First-principles data

| crystal | system | functional | P–Zn distance to the 3 nearest Zn neighbors [Å] | P–Zn bond-stretching force constant (3 nearest Zn neighbours) [eV/Å²] | P–Zn distance (4th nearest Zn atom) [Å] | P–Zn stretching force constant for the 4th nearest Zn atom [eV/Å²] |
|---|---|---|---|---|---|---|
| wurtzite zinc monoxide | P_O, in the q = -1 charge state | PBEsol | 2.19 | 10.0 | 2.21 | 9.0 |